{"compound": "tetragonal cerium copper germanide (CeCu₂Ge₂)", "space_group": "I4/mmm", "system": "(100) slab, thickness t = 4.2 Å", "method": "PBEsol", "magnetic moment [Bohr magnetons per atom]": 0.17}